First-principles data

With HSE06 on r2SCAN geometries, we obtain for an In atom (neighbours O at 2.04, 2.07, 2.12, 2.14 and 2.20 Å; nearest metal Ga at 3.15 Å; 3.76 Å from the defect) at an O vacancy holding one H (charge 0; as H on metal; the missing O was bonded to 1 In, 2 Ga and 1 Zn; nearest metals Ga at 1.8 Å, Zn at 2.1 Å, In at 2.3 Å, Ga at 2.4 Å and In at 3.3 Å) in InGaZnO$_4$ (amorphous) (remark: not checked against measurements; a learned potential made the glass; it may ionize in a larger cell; this method's Ga and In couplings were 30 to 70% too small in two measured radicals; the isotropic part lacks core polarization; this form is never the stable one in HSE06) an isotropic ¹¹⁵In hyperfine coupling of 109 MHz, a principal ¹¹⁵In hyperfine value (smallest in size) of 106 MHz, a principal ¹¹⁵In hyperfine value (middle in size) of 107 MHz and a principal ¹¹⁵In hyperfine value (largest in size) of 115 MHz.
With HSE06 on r2SCAN geometries, we obtain for the metal with the most spin at an O vacancy holding one H (charge 0; with one electron trapped on metals) in amorphous multicomponent oxide with In, Ga and Zn cations in a mole ratio of 1:3:2 (remark: not checked against measurements; a learned potential made the glass; this method's Ga and In couplings were 30 to 70% too small in two measured radicals; the isotropic part lacks core polarization; such forms are almost never the stable ones) an isotropic ¹¹⁵In hyperfine coupling (mean over 4 sites where that is In) of 4775 MHz, an isotropic ¹¹⁵In hyperfine coupling (lowest of 4 sites where that is In) of 2916 MHz, an isotropic ¹¹⁵In hyperfine coupling (highest of 4 sites where that is In) of 6759 MHz and a scatter (1σ) of the isotropic ¹¹⁵In hyperfine coupling (over 4 sites where that is In) of 1571 MHz.
Calculations on an In atom (neighbours O at 2.04, 2.11, 2.15, 2.19 and 2.55 Å; nearest metal In at 3.21 Å; 2.26 Å from the defect) at an O vacancy with one H 2.6 Å away (charge 0; as H on metal; the missing O was bonded to 3 In; the metals nearest to the vacant site are In at 2.0 Å, In at 2.1 Å, In at 2.3 Å, Zn at 3.3 Å and Zn at 3.3 Å) in indium zinc oxide (amorphous, 5 In per 1 Zn) with LAK on r2SCAN geometries (remark: not checked against measurements; a learned potential made the glass; it may ionize in a larger cell; the isotropic part lacks core polarization; this form is never the stable one in HSE06) yield an isotropic ¹¹⁵In hyperfine coupling of 312 MHz, a principal ¹¹⁵In hyperfine value (smallest in size) of 300 MHz, a principal ¹¹⁵In hyperfine value (middle in size) of 302 MHz and a principal ¹¹⁵In hyperfine value (largest in size) of 334 MHz.
Calculations on an In atom (neighbours O at 2.14, 2.14, 2.20, 2.22 and 2.31 Å; nearest metal Zn at 3.06 Å; 2.12 Å from the defect) at an O vacancy with one H 4.3 Å away (charge 0; as H on metal; the missing O was bonded to 3 Ga; the metals nearest to the vacant site are Ga at 1.7 Å, Zn at 2.0 Å, In at 2.1 Å, Ga at 3.1 Å and Zn at 3.4 Å) in amorphous multicomponent oxide with In, Ga and Zn cations in a mole ratio of 1:4:1 with DFT-r2SCAN (remark: not checked against measurements; a learned potential made the glass; this method's Ga and In couplings were 30 to 70% too small in two measured radicals; the isotropic part lacks core polarization; this form is never the stable one in HSE06) yield an isotropic ¹¹⁵In hyperfine coupling of 902 MHz, a principal ¹¹⁵In hyperfine value (smallest in size) of 863 MHz, a principal ¹¹⁵In hyperfine value (middle in size) of 865 MHz and a principal ¹¹⁵In hyperfine value (largest in size) of 978 MHz.
With DFT-r2SCAN, we obtain for an In atom (neighbours O at 1.98, 1.99, 2.08 and 2.10 Å; nearest metal In at 3.20 Å; 5.45 Å from the defect) at an O vacancy holding one H (charge 0; as H on metal; the missing O was bonded to 2 In and 1 Ga; nearest metals Ga at 2.1 Å, In at 2.4 Å, In at 2.8 Å, In at 3.2 Å and In at 3.5 Å) in amorphous multicomponent oxide with In, Ga and Zn cations in a mole ratio of 10:1:1 (remark: not checked against measurements; a learned potential made the glass; it may ionize in a larger cell; this method's Ga and In couplings were 30 to 70% too small in two measured radicals; the isotropic part lacks core polarization; this form is never the stable one in HSE06) an isotropic ¹¹⁵In hyperfine coupling of 107 MHz, a principal ¹¹⁵In hyperfine value (smallest in size) of 105 MHz, a principal ¹¹⁵In hyperfine value (middle in size) of 106 MHz and a principal ¹¹⁵In hyperfine value (largest in size) of 111 MHz.
Calculations on the metal with the most spin at an O vacancy holding one H (charge 0; with one electron trapped on metals) in amorphous In-Ga-Zn oxide (In:Ga:Zn = 5:1:6) with HSE06 on r2SCAN geometries (remark: not checked against measurements; a learned potential made the glass; this method's Ga and In couplings were 30 to 70% too small in two measured radicals; the isotropic part lacks core polarization; such forms are almost never the stable ones; most sites may ionize in a larger cell; some sites aren't minima in HSE06; some sites have a separate and much higher structure than the next lower charge's) yield an isotropic ¹¹⁵In hyperfine coupling (mean over 9 sites where that is In) of 4018 MHz, an isotropic ¹¹⁵In hyperfine coupling (lowest of 9 sites where that is In) of 1974 MHz, an isotropic ¹¹⁵In hyperfine coupling (highest of 9 sites where that is In) of 7521 MHz, a scatter (1σ) of the isotropic ¹¹⁵In hyperfine coupling (over 9 sites where that is In) of 1723 MHz, an isotropic ¹¹⁵In hyperfine coupling (mean over the 3 sites where it's bonded to 3 O) of 3791 MHz and an isotropic ¹¹⁵In hyperfine coupling (mean over the 4 sites where it's bonded to 4 O) of 2983 MHz.
Calculations on an In atom (neighbours O at 2.04, 2.05, 2.24, 2.28 and 2.56 Å; H at 1.97 Å; nearest metal Zn at 3.03 Å; 1.97 Å from the defect) at an O vacancy holding one H (charge 0; as H on metal; the missing O was bonded to 1 In, 2 Ga and 1 Zn; nearest metals Ga at 1.8 Å, In at 1.9 Å, Zn at 2.6 Å, Ga at 2.6 Å and In at 3.6 Å) in amorphous multicomponent oxide with In, Ga and Zn cations in a mole ratio of 1:2:1 with DFT-r2SCAN (remark: not checked against measurements; a learned potential made the glass; this method's Ga and In couplings were 30 to 70% too small in two measured radicals; the isotropic part lacks core polarization; this form is never the stable one in HSE06) yield an isotropic ¹¹⁵In hyperfine coupling of 74.7 MHz, a principal ¹¹⁵In hyperfine value (smallest in size) of 61.5 MHz, a principal ¹¹⁵In hyperfine value (middle in size) of 63.9 MHz and a principal ¹¹⁵In hyperfine value (largest in size) of 98.6 MHz.
With HSE06 on r2SCAN geometries, we obtain for an In atom (neighbours O at 2.13, 2.15, 2.16, 2.17, 2.18 and 2.42 Å; nearest metal Ga at 2.86 Å; 5.12 Å from the defect) at an O vacancy with one H 3.4 Å away (charge 0; as H on metal; the missing O was bonded to 1 Ga and 3 Zn; the metals nearest to the vacant site are Zn at 1.7 Å, Ga at 1.8 Å, Zn at 2.0 Å, In at 3.2 Å and Ga at 3.5 Å) in amorphous multicomponent oxide with In, Ga and Zn cations in a mole ratio of 3:2:1 (remark: not checked against measurements; a learned potential made the glass; this method's Ga and In couplings were 30 to 70% too small in two measured radicals; the isotropic part lacks core polarization; this form is never the stable one in HSE06) an isotropic ¹¹⁵In hyperfine coupling of 42.2 MHz, a principal ¹¹⁵In hyperfine value (smallest in size) of 38.5 MHz, a principal ¹¹⁵In hyperfine value (middle in size) of 38.9 MHz and a principal ¹¹⁵In hyperfine value (largest in size) of 49.3 MHz.